First-principles data

We ran r2SCAN meta-GGA on a chromium-for-aluminum substitution in AlN (aluminum nitride) (q = -1, 4 unpaired spins) and found that its distance between Cr and its nearest N neighbour is 2.02 Å, its Cr–N stretching force constant for the nearest N atom is 8.8 eV/Å², its Cr–N distance (2nd to 4th nearest N atoms) is 2.06 Å and its bond-stretching force constant between chromium and each of its 2nd to 4th closest nitrogen atoms is 5.0 eV/Å².